LaNi$_4$Si (Cmmm, no. 65), in the LaNi$_4$Co lattice by BLYP => N(E) within ~0.2 eV of E$_F$ 0.626 states/eV per atom
Ti$_3$MoCo$_2$Si$_3$ (Amm2, no. 38), biaxial ε$_∥$ = -1%, (001) plane by hybrid DFT (HSE06) => N(E) within ~0.2 eV of E$_F$ 0.363 states/eV per atom, energy difference ΔE with respect to the unstrained lattice 3.157 meV atom⁻¹, direction-averaged in-plane stress σ$_{ip}$ (positive for tension) -3.886 GPa
SrRuFeP$_2$ (I$\bar{4}$m2, no. 119) by WC => N(E) within ~0.2 eV of E$_F$ 0.441 states/eV per atom
Re1 S3 Se3 Ta2 (Cm) by r²SCAN+D3(BJ) => N(E) within ~0.2 eV of E$_F$ 0.345 states/eV per atom
Cu$_3$ZnTe$_4$ (P$\bar{4}$3m, no. 215) by MVS => N(E) within ~0.2 eV of E$_F$ 0.563 states/eV per atom
FeV$_2$TeS$_5$ (Cm, no. 8) by rVV10 => N(E) within ~0.2 eV of E$_F$ 0.490 states/eV per atom, maximum local spin moment 2.209 Bohr magnetons
CsNaCd2Sb2 (P-3m1) by OFR2 => N(E) within ~0.2 eV of E$_F$ 0.072 states/eV per atom
NaCdSi (P4/nmm) by DFT (r2SCAN) => N(E) within ~0.2 eV of E$_F$ 0.357 states/eV per atom
ReTi$_2$S$_2$Se$_4$ (P3m1, no. 156) by TASK => N(E) within ~0.2 eV of E$_F$ 0.426 states/eV per atom
Ba2MgAgAl4 (C2/m), -1.6% uniaxial strain along [010] by hybrid DFT (HSE06) => N(E) within ~0.2 eV of E$_F$ 0.478 states/eV per atom, energy difference ΔE with respect to the unstrained lattice 1.675 meV atom⁻¹, uniaxial stress σ (positive in tension) -1.022 GPa
ZrTaN$_2$ (Pmma, no. 51) by hybrid DFT (HSE06) => N(E) within ~0.2 eV of E$_F$ 0.290 states/eV per atom, arithmetic mean of the Voigt and Reuss shear moduli 180.5 GPa, E$_{VRH}$ 454.8 GPa, VRH Poisson's ratio 0.260, polycrystalline P-wave velocity 7.040 km/s, speed of sound (shear waves, polycrystal) 4.011 km/s
InGa$_3$As$_3$Bi (R3m, no. 160) by r²SCAN-L => N(E) within ~0.2 eV of E$_F$ 0.149 states/eV per atom
PdHF$_6$ (C2/m, no. 12), biaxial ε$_∥$ = -0.75%, (001) plane by r²SCAN+D3(BJ) (remark: doubtful: the average over energy may be far from the value at the Fermi level itself, and can even change the other way) => N(E) within ~0.2 eV of E$_F$ 0.663 states/eV per atom
RbKHgSb (P$\bar{6}$m2, no. 187) by TASK => N(E) within ~0.2 eV of E$_F$ 0.463 states/eV per atom
CuMn$_3$Ag$_2$ (Pm, no. 6) by hybrid DFT (HSE06) => N(E) within ~0.2 eV of E$_F$ 0.316 states/eV per atom, near-E$_F$ spin polarization 13.59 %, maximum local spin moment 4.628 Bohr magnetons
BaMg$_5$Au$_2$ (Immm, no. 71) by DFT-PBEsol => N(E) within ~0.2 eV of E$_F$ 0.571 states/eV per atom
AuGaSTe (R3m) by r²SCAN+rVV10 => N(E) within ~0.2 eV of E$_F$ 0.198 states/eV per atom, average v$_F$ 3.544 10⁵ m/s
Ni$_5$GaP (P4/mmm, no. 123) by HSE03 => N(E) within ~0.2 eV of E$_F$ 0.108 states/eV per atom
ZnRhTe (F$\bar{4}$3m, no. 216), in the MnRhTe lattice by hybrid DFT (HSE06) => N(E) within ~0.2 eV of E$_F$ 0.368 states/eV per atom, average v$_F$ 8.228 10⁵ m/s
Pb$_2$FeNbO$_6$ (Fm$\bar{3}$m, no. 225) by MS0 (remark: not the ground state) => N(E) within ~0.2 eV of E$_F$ 0.406 states/eV per atom, near-E$_F$ spin polarization -100 %, maximum local spin moment 0.839 Bohr magnetons [expt.: PbFe0.5Nb0.5O3 (alloy, rhombohedral perovskite, R3): ordered moment = 2.55 μB (polycrystal, for Fe, 4.2 K, neutron diffraction)]
NiIr$_3$Ga$_4$ (Im$\bar{3}$m, no. 229) by DFT (LDA) => N(E) within ~0.2 eV of E$_F$ 0.572 states/eV per atom
W2CoNiSi2 (R-3m) by hybrid DFT (HSE06) => N(E) within ~0.2 eV of E$_F$ 0.536 states/eV per atom
Ti$_3$Sn (Pm$\bar{3}$m, no. 221), in the Sc$_3$Sn lattice by WC => N(E) within ~0.2 eV of E$_F$ 2.103 states/eV per atom, average v$_F$ 1.528 10⁵ m/s, near-E$_F$ spin polarization -3.27 %, maximum local spin moment 0.676 Bohr magnetons
ZrCoGa$_5$ (P4/mmm, no. 123) by LDA (VWN) => N(E) within ~0.2 eV of E$_F$ 0.382 states/eV per atom
W$_3$Mo$_4$ (Fmm2, no. 42), pressure: 2 GPa by DFT (r2SCAN) => N(E) within ~0.2 eV of E$_F$ 0.519 states/eV per atom
V$_5$Se$_2$ (I4/mmm, no. 139) by optB88-vdW => N(E) within ~0.2 eV of E$_F$ 1.019 states/eV per atom
MgY2Ni4Si3 (P-4m2), +1.5% biaxial strain in the (110) plane by revTPSS => N(E) within ~0.2 eV of E$_F$ 0.680 states/eV per atom
Ni2AuSn4 (R-3m), +3.6% biaxial strain in the (11-20) plane, other dimensions held by DFT (LDA) => N(E) within ~0.2 eV of E$_F$ 0.424 states/eV per atom
TiRhPtCu (Pmmm, no. 47) by DFT-PBEsol => N(E) within ~0.2 eV of E$_F$ 0.213 states/eV per atom, average v$_F$ 4.003 10⁵ m/s, arithmetic mean of the Voigt and Reuss shear moduli 107.8 GPa, E$_{VRH}$ 280.0 GPa, VRH Poisson's ratio 0.298, polycrystalline P-wave velocity 5.477 km/s
YCoIn$_5$ (P4/mmm, no. 123) by DFT (r2SCAN) => N(E) within ~0.2 eV of E$_F$ 0.325 states/eV per atom
Sc$_6$C (P$\bar{3}$1m, no. 162) by DFT (r2SCAN) => N(E) within ~0.2 eV of E$_F$ 1.583 states/eV per atom
YHfIr$_2$ (P4/mmm, no. 123) by DFT (LDA) => N(E) within ~0.2 eV of E$_F$ 0.686 states/eV per atom, average v$_F$ 4.081 10⁵ m/s